Calculated properties

formula  space group  case  functional  κL [W/m·K]  kL (no isotope scattering) [W/m·K]  κ_lat (grain size 100 nm) [W/m·K]  lattice thermal diffusivity [mm²/s]  isochoric heat capacity per unit volume [MJ/(m³ K)]  heat-capacity-weighted anharmonic linewidth-to-frequency ratio in percent
SrFe2O4  P21/m  at 300 K  r²SCAN+U  7.4  7.4  4.7  2.8  2.66  2.4